Relaxed structures from a DFT study of In on Hf's site near the interface of amorphous HfO2 on amorphous In3GaZn2O8

They can include metastable forms and reference structures, such as a clean host or a free molecule. Learned potentials proposed many of the starting structures, and made any amorphous part.

A periodic cell (Ga10Hf39In31O160Zn20, charge +1), relaxed in HSE06:
260
Lattice="11 0 0 0 11 0 0 0 26.6804" pbc="T T T"
O 4.323 5.778 0.32
In 1.716 9.238 0.267
O 5.05 0.026 0.532
O 3.478 8.285 0.716
Ga 0.826 4.074 0.757
O 10.501 5.39 0.906
In 9.642 1.816 0.957
Zn 5.068 1.885 1.111
O 0.409 7.776 1.112
O 7.029 5.308 1.423
Zn 6.9 7.395 1.423
O 7.428 9.674 1.47
O 8.854 7.356 1.552
In 9.608 9.397 1.792
In 1.901 0.94 1.924
O 0.597 2.583 1.909
O 0.694 10.211 1.896
O 1.933 5.065 1.971
In 4.847 9.52 1.963
In 3.657 6.526 2.107
Zn 7.212 0.41 2.316
In 8.895 5.276 2.349
O 3.557 2.152 2.434
Zn 5.935 4.135 2.443
Ga 0.732 6.462 2.405
O 9.232 0.411 2.482
O 6.447 2.288 2.511
O 9.176 3.216 2.777
O 5.376 7.627 2.757
O 3.105 10.411 2.921
Zn 3.019 3.818 3.271
O 2.115 7.365 3.267
O 4.602 5.04 3.445
O 5.756 10.707 3.555
O 10.486 5.983 3.654
In 1.521 9.256 3.697
Zn 4.195 0.846 3.849
O 10.245 9.102 3.886
Zn 7.765 2.45 3.967
In 10.998 3.353 4.007
O 7.891 5.634 4.242
O 0.644 1.287 4.32
In 9.929 0.12 4.524
In 5.754 6.585 4.663
In 9.221 7.396 4.674
O 1.844 3.993 4.758
O 7.993 0.68 4.934
O 7.263 8.101 4.877
In 6.611 9.938 5.327
O 3.444 1.318 5.51
O 7.066 3.103 5.684
O 9.798 3.68 5.652
O 3.814 6.915 5.678
O 1.828 9.316 5.749
Ga 8.088 4.663 5.854
In 2.594 5.262 6.211
In 1.506 1.107 6.263
O 4.722 9.716 6.335
O 6.312 5.521 6.355
O 10.62 0.028 6.541
Ga 3.331 8.476 6.518
O 9.892 7.915 6.557
Ga 4.24 0.414 6.91
In 7.624 1.425 6.932
Zn 5.505 3.602 6.87
Zn 0.295 9.174 6.979
O 7.43 10.364 7.203
O 5.563 1.573 7.394
O 3.83 4.264 7.49
O 8.802 5.305 7.462
O 1.018 5.493 7.487
In 10.566 3.965 7.666
O 2.734 0.299 7.937
O 0.825 2.23 7.939
Ga 9.15 7.035 7.947
O 9.058 2.293 8.089
Zn 6.376 6.059 8.17
O 2.807 8.118 8.254
In 10.304 0.584 8.591
O 6.327 4.08 8.814
O 7.541 7.565 8.754
O 0.481 9.778 8.869
Zn 1.479 6.719 8.962
In 7.037 9.688 9.093
O 10.418 7.002 9.29
Zn 5.414 1.323 9.393
Zn 2.133 1.925 9.362
In 4.302 4.483 9.528
In 2.625 9.789 9.543
O 5.015 10.39 9.606
O 7.277 1.188 9.737
In 8.003 3.33 9.741
O 10.013 4.218 9.791
O 5.271 6.437 9.829
O 9.052 10.031 9.755
O 3.989 2.467 9.881
O 2.662 5.67 10.248
Ga 10.511 8.791 10.242
O 10.415 1.182 10.572
O 1.316 8.063 10.707
O 2.326 0.444 10.78
Ga 9.794 5.877 10.782
In 7.007 7.071 10.964
O 1.639 2.948 11.185
O 7.988 5.266 11.165
In 3.789 7.184 11.151
O 6.698 9.114 11.203
In 8.503 0.539 11.269
O 9.176 7.643 11.307
In 10.584 3.042 11.582
O 3.602 9.149 11.569
Ga 5.184 10.147 11.556
O 8.476 2.673 11.755
Zn 0.744 0.399 11.859
In 3.574 1.947 11.903
O 4.052 4.082 12.107
In 2.029 4.785 12.089
O 10.877 5.19 12.166
O 10.802 9.702 12.154
O 5.45 0.922 12.256
O 5.443 6.746 12.557
In 1.28 8.265 12.774
Zn 7.927 4.178 12.863
O 2.648 6.622 13.131
In 9.147 8.7 13.079
O 8.214 10.708 13.143
O 10.805 1.616 13.253
Ga 4.97 5.107 13.288
O 2.644 1.046 13.581
O 5.251 9.916 13.686
O 10.697 7.379 13.842
O 1.308 3.9 13.921
O 6.329 4.043 13.887
Zn 5.863 8.085 13.969
O 7.716 7.79 14.14
Hf 6.357 0.538 14.239
O 9.148 4.528 14.305
Zn 3.402 10.34 14.288
Zn 9.713 0.502 14.432
Hf 10.94 5.443 14.431
O 2.159 8.828 14.613
Hf 1.284 2.01 14.675
O 4.253 5.339 15.005
O 5.113 1.921 15.162
O 8.104 0.905 15.344
Hf 3.087 7.055 15.301
O 0.41 0.162 15.452
Zn 8.309 6.814 15.613
O 4.856 8.021 15.652
Hf 5.635 3.93 15.844
O 1.489 5.935 15.792
O 10.855 3.435 16.095
O 9.998 6.057 16.242
O 3.141 10.651 16.247
O 5.987 10.784 16.183
O 2.478 2.254 16.267
In 8.802 4.026 16.315
O 6.877 5.479 16.372
O 7.149 2.842 16.669
Hf 1.325 9.787 16.676
Hf 4.335 1.095 16.908
O 7.619 7.957 17.087
O 2.412 7.891 17.203
Hf 5.796 8.936 17.193
Hf 7.765 0.96 17.338
O 0.33 3.993 17.337
O 4.434 3.484 17.431
O 10.783 8.382 17.353
Hf 0.64 6.515 17.574
O 9.454 10.705 17.634
Hf 2.263 3.302 17.932
O 9.272 2.073 18.224
O 8.639 4.716 18.219
O 5.928 1.248 18.381
Hf 7.064 6.053 18.361
O 5.286 7.413 18.423
Hf 9.018 8.857 18.363
O 4.49 9.936 18.485
O 7.215 10.03 18.542
O 1.303 10.699 18.452
O 3.422 1.782 18.706
O 2.097 5.187 18.665
O 0.964 2.185 19.108
Hf 10.509 0.607 19.198
O 5.974 4.819 19.319
Hf 10.036 3.688 19.364
O 10.695 5.854 19.398
Hf 3.616 8.183 19.424
Hf 5.287 2.992 19.496
O 8.344 7.212 19.508
O 1.505 7.758 19.727
O 10.021 9.536 19.982
Hf 5.89 10.702 20.048
Hf 2.494 0.703 20.151
O 6.863 2.463 20.538
Hf 1.511 5.798 20.596
O 3.614 6.548 20.609
O 9.845 1.978 20.656
O 8.725 4.486 20.69
O 4.529 1.042 20.78
O 2.702 9.74 20.754
O 5.03 9.026 20.886
O 0.624 0.219 20.996
O 0.452 4.032 21.017
O 4.291 3.686 21.138
Hf 9.301 6.329 21.116
Hf 0.691 9.098 21.19
O 7.3 10.617 21.405
O 2.294 1.958 21.75
O 0.096 6.995 21.818
Hf 7.523 3.52 22.031
Hf 0.297 2.192 22.073
O 8.073 7.593 22.108
Hf 4.379 5.505 22.214
O 6.4 5.22 22.38
O 2.247 5.651 22.502
Hf 3.887 9.15 22.622
Hf 4.164 2.16 22.677
Hf 8.216 9.511 22.676
O 1.955 8.568 22.815
O 10.235 9.403 22.79
O 8.84 5.314 23.044
O 4.187 0.046 23.139
O 4.775 7.374 23.249
O 6.209 2.375 23.259
O 8.931 2.602 23.273
O 4.037 4.069 23.627
O 0.594 0.697 23.714
O 0.435 3.275 23.817
Hf 7.271 6.575 23.8
Hf 1.36 6.864 23.815
O 8.625 10.9 24.245
O 7.279 8.633 24.262
O 3.229 1.85 24.586
Hf 9.722 4.224 24.563
Hf 7.551 1.691 24.668
Hf 10.527 10.257 24.687
O 3.755 9.205 24.847
O 6.143 0.195 24.939
O 10.937 5.923 24.888
O 5.764 5.818 25.004
O 2.813 6.312 25.029
O 0.598 8.513 25.237
Hf 4.133 0.125 25.279
Hf 1.169 1.914 25.252
O 8.024 3.51 25.456
O 8.442 6.225 25.455
Hf 3.844 4.336 25.601
Hf 4.495 7.396 25.599
Hf 7.303 9.896 26.079
O 10.857 0.576 26.188
O 10.586 3.121 26.203
O 9.304 9.152 26.21
O 2.152 3.525 26.277
Zn 6.754 4.678 26.305
O 5.261 3.2 26.414
Hf 10.035 7.118 26.358
O 2.381 0.291 26.504
O 7.965 0.966 26.617
O 6.049 8.309 26.556

A periodic cell (Ga10Hf39In31O160Zn20, net moment 1 μB), relaxed in HSE06:
260
Lattice="11 0 0 0 11 0 0 0 26.6804" pbc="T T T"
O 4.337 5.775 0.311
In 1.715 9.237 0.261
O 5.036 0.026 0.523
O 3.477 8.284 0.707
Ga 0.824 4.073 0.753
O 10.5 5.389 0.911
In 9.626 1.822 0.952
Zn 5.059 1.883 1.104
O 0.405 7.776 1.105
O 7.028 5.306 1.42
Zn 6.895 7.395 1.417
O 8.85 7.351 1.546
O 7.423 9.668 1.46
In 9.603 9.394 1.786
In 1.894 0.939 1.934
O 0.596 2.585 1.91
O 0.692 10.207 1.89
O 1.935 5.064 1.962
In 4.844 9.52 1.954
In 3.658 6.523 2.093
Zn 7.209 0.409 2.298
O 3.554 2.151 2.433
Zn 5.936 4.132 2.441
In 8.892 5.273 2.351
Ga 0.729 6.46 2.397
O 9.228 0.409 2.478
O 6.444 2.286 2.506
O 5.373 7.627 2.75
O 9.169 3.211 2.77
O 3.103 10.408 2.918
Zn 3.02 3.819 3.271
O 2.115 7.364 3.252
O 4.601 5.04 3.435
O 5.759 10.706 3.544
O 10.484 5.987 3.649
In 1.516 9.251 3.689
Zn 4.199 0.842 3.848
O 10.239 9.099 3.877
Zn 7.76 2.444 3.97
In 10.998 3.346 4.004
O 7.887 5.631 4.239
O 0.649 1.277 4.307
In 9.924 0.117 4.522
In 5.75 6.584 4.661
In 9.217 7.392 4.673
O 1.842 3.997 4.754
O 7.992 0.681 4.94
O 7.259 8.104 4.859
In 6.612 9.941 5.324
O 3.453 1.315 5.506
O 9.797 3.681 5.638
O 7.058 3.102 5.682
O 3.811 6.908 5.665
O 1.821 9.298 5.736
Ga 8.084 4.66 5.854
In 2.59 5.26 6.223
In 1.511 1.1 6.256
O 4.718 9.711 6.314
O 6.312 5.525 6.354
O 10.627 0.016 6.527
Ga 3.329 8.47 6.507
O 9.884 7.911 6.552
Ga 4.242 0.406 6.915
Zn 5.503 3.601 6.884
In 7.609 1.427 6.95
Zn 0.3 9.157 6.98
O 7.417 10.364 7.204
O 5.552 1.574 7.402
O 3.83 4.269 7.498
O 8.81 5.303 7.452
O 1.011 5.5 7.488
In 10.566 3.96 7.667
O 2.72 0.271 7.909
O 0.839 2.237 7.915
Ga 9.143 7.033 7.947
O 9.065 2.304 8.066
Zn 6.362 6.054 8.178
O 2.802 8.104 8.235
In 10.287 0.567 8.568
O 7.532 7.553 8.74
O 6.33 4.08 8.809
O 0.465 9.756 8.861
Zn 1.472 6.71 8.985
In 7.027 9.662 9.095
O 10.404 7.011 9.294
Zn 5.42 1.318 9.421
Zn 2.125 1.923 9.355
In 4.301 4.467 9.548
In 2.608 9.768 9.529
O 5.012 10.386 9.582
O 7.289 1.24 9.734
O 9.03 10.035 9.738
In 8.015 3.347 9.751
O 10.026 4.225 9.791
O 5.265 6.42 9.838
O 3.981 2.455 9.885
O 2.66 5.649 10.255
Ga 10.495 8.793 10.26
O 10.413 1.199 10.511
O 2.312 0.439 10.728
O 1.33 8.036 10.702
Ga 9.793 5.893 10.783
In 7 7.052 10.993
O 1.648 2.959 11.19
O 7.996 5.259 11.153
In 3.776 7.169 11.156
O 6.65 9.074 11.169
In 8.524 0.571 11.264
O 9.154 7.65 11.331
O 3.572 9.141 11.547
In 10.604 3.027 11.581
Ga 5.163 10.125 11.551
Zn 0.754 0.374 11.83
O 8.502 2.699 11.772
In 3.555 1.916 11.917
O 4.049 4.062 12.12
In 2.03 4.777 12.117
O 10.793 9.677 12.07
O 5.43 0.893 12.219
O 10.883 5.234 12.162
O 5.413 6.744 12.561
In 1.322 8.325 12.778
Zn 8.016 4.211 12.895
O 10.835 1.509 13.13
In 9.121 8.78 13.093
O 8.091 10.703 13.062
O 2.603 6.598 13.157
Ga 4.975 5.09 13.291
O 2.629 0.989 13.549
O 5.222 9.87 13.667
O 6.396 4.116 13.863
O 10.707 7.5 13.858
O 1.221 3.943 13.967
Zn 5.882 8.06 13.994
O 7.736 7.739 14.125
Hf 6.353 0.465 14.204
Zn 3.381 10.359 14.318
O 9.185 4.669 14.356
Hf 10.955 5.596 14.383
O 2.244 8.762 14.644
Zn 9.789 0.693 14.682
Hf 1.19 2.033 14.659
O 4.285 5.316 15.007
O 5.199 1.961 15.114
Hf 3.134 7.007 15.344
O 0.481 10.874 15.337
O 8.044 0.626 15.385
Zn 8.257 6.682 15.599
O 10.499 2.321 15.665
O 4.881 8.008 15.682
Hf 5.801 3.94 15.834
O 1.481 5.938 15.826
O 2.466 2.353 16.22
O 5.861 10.793 16.165
In 9.3 3.798 16.341
O 9.993 6.007 16.298
O 3.127 10.707 16.279
O 6.804 5.577 16.442
O 7.395 2.893 16.557
Hf 1.363 9.739 16.663
Hf 4.306 1.228 16.832
O 7.597 8.022 17.056
Hf 5.773 9.023 17.185
Hf 7.768 0.988 17.342
O 2.497 7.849 17.288
O 4.558 3.453 17.367
O 10.8 8.319 17.39
O 0.196 4.141 17.62
Hf 0.639 6.424 17.639
O 9.459 10.72 17.652
Hf 2.065 3.343 17.889
O 8.658 4.737 18.174
O 5.901 1.29 18.315
Hf 9.035 8.847 18.313
O 9.207 2.079 18.357
Hf 6.915 6.196 18.352
O 5.278 7.441 18.448
O 4.467 9.93 18.539
O 7.202 10.073 18.535
O 1.281 10.692 18.466
O 3.353 1.883 18.679
O 2.2 5.215 18.725
O 0.901 2.158 19.121
Hf 10.479 0.571 19.236
O 6.068 4.774 19.293
Hf 5.227 2.99 19.443
Hf 10.162 3.652 19.442
Hf 3.555 8.19 19.383
O 10.671 5.865 19.494
O 8.343 7.196 19.46
O 1.472 7.736 19.752
O 9.995 9.515 19.992
Hf 5.898 10.725 20.05
Hf 2.491 0.682 20.083
O 6.803 2.415 20.518
Hf 1.534 5.8 20.632
O 4.503 1.057 20.729
O 9.867 1.949 20.742
O 8.726 4.462 20.665
O 3.624 6.606 20.657
O 2.705 9.714 20.735
O 5.071 9.063 20.914
O 0.644 0.186 21.006
O 0.513 4.001 21.041
O 4.29 3.715 21.13
Hf 9.289 6.317 21.104
Hf 0.684 9.085 21.196
O 7.318 10.651 21.409
O 2.306 1.931 21.716
O 0.085 6.974 21.868
Hf 7.506 3.482 21.976
Hf 0.338 2.14 22.104
O 8.05 7.597 22.079
Hf 4.39 5.506 22.223
O 6.411 5.205 22.358
O 2.26 5.646 22.526
Hf 4.156 2.159 22.648
Hf 3.9 9.145 22.591
Hf 8.213 9.511 22.659
O 1.956 8.562 22.811
O 10.228 9.402 22.798
O 8.851 5.325 23.035
O 4.192 0.044 23.116
O 6.195 2.368 23.251
O 8.889 2.611 23.284
O 4.8 7.377 23.265
O 4.038 4.059 23.625
O 0.605 0.677 23.728
O 0.423 3.253 23.828
Hf 7.271 6.571 23.779
Hf 1.346 6.869 23.816
O 8.614 10.901 24.247
O 7.293 8.627 24.256
O 3.213 1.841 24.562
Hf 9.705 4.218 24.553
Hf 7.533 1.7 24.664
Hf 10.511 10.249 24.692
O 3.751 9.207 24.839
O 6.134 0.188 24.931
O 10.937 5.909 24.899
O 5.765 5.805 24.987
O 2.811 6.312 25.033
O 0.59 8.508 25.235
Hf 4.126 0.124 25.259
Hf 1.167 1.905 25.269
O 8.437 6.216 25.446
O 8.03 3.501 25.485
Hf 3.842 4.337 25.594
Hf 4.497 7.396 25.577
Hf 7.3 9.893 26.066
O 10.842 0.573 26.193
O 10.586 3.122 26.209
O 9.301 9.146 26.21
O 2.156 3.518 26.279
Zn 6.75 4.682 26.301
O 5.257 3.191 26.4
Hf 10.029 7.108 26.355
O 2.373 0.296 26.499
O 6.048 8.303 26.544
O 7.95 0.959 26.619

A periodic cell (Ga10Hf39In31O160Zn20, charge -1), relaxed in HSE06:
260
Lattice="11 0 0 0 11 0 0 0 26.6804" pbc="T T T"
O 4.34 5.787 0.321
In 1.716 9.245 0.254
O 5.033 0.042 0.533
O 3.472 8.293 0.718
Ga 0.831 4.08 0.752
In 9.636 1.83 0.95
O 10.509 5.402 0.921
Zn 5.056 1.898 1.106
O 0.406 7.79 1.114
O 7.03 5.32 1.427
Zn 6.9 7.407 1.418
O 7.424 9.673 1.464
O 8.854 7.361 1.565
In 9.604 9.406 1.786
In 1.901 0.947 1.92
O 0.602 2.596 1.916
O 0.693 10.22 1.89
O 1.939 5.072 1.965
In 4.847 9.527 1.951
In 3.656 6.536 2.098
Zn 7.208 0.428 2.27
O 3.554 2.161 2.437
Zn 5.934 4.144 2.437
In 8.895 5.28 2.351
Ga 0.728 6.465 2.397
O 9.228 0.42 2.48
O 6.441 2.299 2.51
O 9.17 3.218 2.771
O 5.373 7.636 2.755
O 3.104 10.416 2.918
Zn 3.019 3.829 3.271
O 2.111 7.368 3.26
O 4.601 5.048 3.438
O 5.762 10.719 3.537
O 10.487 5.989 3.655
In 1.514 9.26 3.681
Zn 4.197 0.848 3.849
O 10.238 9.108 3.877
Zn 7.76 2.446 3.971
In 0 3.352 4.004
O 7.888 5.637 4.24
O 0.645 1.285 4.313
In 9.922 0.125 4.523
In 5.751 6.591 4.661
In 9.216 7.399 4.666
O 1.844 4.004 4.755
O 7.991 0.689 4.944
O 7.259 8.111 4.859
In 6.61 9.95 5.313
O 3.452 1.317 5.508
O 9.796 3.685 5.636
O 7.056 3.104 5.684
O 3.809 6.914 5.662
O 1.816 9.304 5.728
Ga 8.082 4.662 5.853
In 2.591 5.265 6.225
In 1.509 1.098 6.257
O 4.714 9.714 6.303
O 6.309 5.528 6.351
O 10.622 0.017 6.527
O 9.882 7.912 6.547
Ga 3.323 8.477 6.5
Ga 4.239 0.405 6.92
Zn 5.5 3.6 6.886
In 7.604 1.427 6.959
Zn 0.296 9.158 6.977
O 7.409 10.363 7.198
O 5.547 1.576 7.4
O 8.806 5.303 7.449
O 3.83 4.275 7.499
O 1.006 5.505 7.481
In 10.565 3.962 7.665
O 2.712 0.263 7.902
O 0.839 2.239 7.911
Ga 9.136 7.035 7.941
O 9.068 2.305 8.059
Zn 6.351 6.051 8.177
O 2.792 8.106 8.223
In 10.284 0.568 8.57
O 7.525 7.552 8.728
O 6.326 4.077 8.805
O 0.457 9.756 8.856
Zn 1.465 6.714 8.982
In 7.018 9.658 9.088
O 10.396 7.011 9.286
Zn 5.417 1.318 9.428
Zn 2.11 1.924 9.364
In 2.598 9.764 9.528
In 4.295 4.46 9.556
O 5.005 10.388 9.563
O 7.289 1.247 9.715
In 8.017 3.354 9.745
O 9.023 10.036 9.729
O 10.027 4.223 9.781
O 5.261 6.412 9.834
O 3.972 2.448 9.878
O 2.65 5.652 10.242
Ga 10.488 8.795 10.26
O 10.413 1.198 10.514
O 2.302 0.435 10.725
O 1.315 8.038 10.692
Ga 9.79 5.894 10.776
In 6.999 7.049 10.992
O 7.996 5.257 11.138
O 6.625 9.062 11.145
O 1.641 2.958 11.178
In 3.777 7.158 11.161
In 8.517 0.579 11.256
O 9.149 7.654 11.325
O 3.564 9.134 11.523
Ga 5.151 10.123 11.542
In 10.601 3.023 11.593
O 8.499 2.703 11.761
Zn 0.758 0.38 11.855
In 3.549 1.913 11.921
O 4.042 4.068 12.086
In 2.02 4.778 12.107
O 10.873 5.224 12.149
O 10.792 9.681 12.069
O 5.412 0.881 12.202
O 5.423 6.736 12.552
In 1.329 8.325 12.771
Zn 8.017 4.212 12.894
O 8.045 10.684 13.017
O 10.819 1.507 13.143
O 2.618 6.599 13.126
In 9.123 8.79 13.093
Ga 4.966 5.083 13.276
O 2.595 0.991 13.539
O 5.198 9.858 13.662
O 6.37 4.063 13.805
O 10.716 7.495 13.832
O 1.221 3.939 13.946
Zn 5.881 8.055 13.987
O 7.735 7.747 14.113
Hf 6.351 0.422 14.225
Zn 3.364 10.377 14.336
O 9.152 4.708 14.356
Hf 10.955 5.592 14.386
O 2.248 8.759 14.634
Zn 9.796 0.723 14.723
Hf 1.178 2.043 14.689
O 4.287 5.302 14.989
O 5.16 1.907 15.083
Hf 3.143 7.007 15.347
O 8.068 0.461 15.384
O 0.499 10.915 15.374
O 10.463 2.393 15.644
Zn 8.267 6.655 15.565
O 4.902 7.986 15.674
Hf 5.809 3.892 15.791
O 1.508 5.916 15.811
O 2.457 2.365 16.237
O 10.042 6.035 16.243
O 5.861 10.766 16.189
O 3.118 10.71 16.292
O 7.385 2.779 16.438
In 9.233 3.851 16.388
O 6.832 5.508 16.392
Hf 1.363 9.736 16.691
Hf 4.33 1.204 16.85
O 7.646 7.943 17.067
Hf 5.823 8.933 17.208
Hf 7.776 0.929 17.326
O 2.502 7.842 17.269
O 4.624 3.397 17.351
O 10.818 8.306 17.401
O 0.195 4.151 17.631
Hf 0.634 6.403 17.62
O 9.483 10.68 17.658
Hf 2.032 3.329 17.915
O 8.616 4.675 18.197
O 5.928 1.266 18.342
O 9.2 2.025 18.337
Hf 7.078 6.015 18.348
Hf 9.05 8.812 18.332
O 5.301 7.406 18.439
O 4.496 9.907 18.536
O 7.224 10.032 18.532
O 1.29 10.675 18.488
O 3.361 1.883 18.691
O 2.214 5.204 18.727
O 0.89 2.136 19.126
Hf 10.47 0.57 19.245
O 5.962 4.817 19.341
Hf 5.235 3.001 19.443
Hf 10.036 3.686 19.383
Hf 3.617 8.162 19.381
O 10.69 5.913 19.506
O 8.342 7.203 19.503
O 1.514 7.747 19.773
O 10.011 9.497 20.011
Hf 5.898 10.713 20.031
Hf 2.49 0.685 20.09
O 6.813 2.447 20.526
Hf 1.533 5.798 20.62
O 4.513 1.045 20.74
O 9.831 1.964 20.732
O 8.715 4.514 20.715
O 3.636 6.593 20.671
O 2.723 9.73 20.757
O 5.079 9.047 20.918
O 0.637 0.201 21.015
O 0.48 4.016 21.018
Hf 9.31 6.352 21.115
O 4.291 3.697 21.151
Hf 0.709 9.09 21.192
O 7.321 10.652 21.396
O 2.305 1.941 21.719
O 0.106 6.995 21.893
Hf 7.501 3.498 21.989
Hf 0.325 2.183 22.062
O 8.055 7.614 22.105
Hf 4.395 5.498 22.215
O 6.412 5.215 22.389
O 2.261 5.64 22.529
Hf 4.156 2.157 22.647
Hf 3.906 9.15 22.588
Hf 8.215 9.528 22.661
O 1.966 8.573 22.83
O 10.227 9.416 22.806
O 4.205 0.044 23.128
O 8.857 5.357 23.074
O 6.196 2.374 23.268
O 8.886 2.627 23.297
O 4.799 7.382 23.28
O 4.039 4.06 23.635
O 0.6 0.692 23.725
O 0.418 3.267 23.819
Hf 7.272 6.588 23.79
Hf 1.349 6.871 23.803
O 7.288 8.65 24.267
O 8.613 10.918 24.258
O 3.209 1.839 24.564
Hf 9.711 4.228 24.554
Hf 7.534 1.716 24.675
Hf 10.516 10.265 24.684
O 6.137 0.202 24.947
O 10.94 5.922 24.91
O 3.746 9.216 24.855
O 5.767 5.815 25.003
O 2.812 6.317 25.041
O 0.587 8.519 25.241
Hf 4.128 0.131 25.262
Hf 1.167 1.919 25.251
O 8.041 3.512 25.505
O 8.427 6.25 25.477
Hf 3.847 4.352 25.596
Hf 4.494 7.403 25.576
Hf 7.303 9.9 26.065
O 10.846 0.591 26.194
O 10.596 3.137 26.213
O 9.304 9.161 26.219
O 2.163 3.525 26.279
Zn 6.758 4.699 26.305
O 5.264 3.206 26.408
Hf 10.034 7.122 26.356
O 2.375 0.302 26.504
O 7.948 0.97 26.639
O 6.041 8.319 26.555
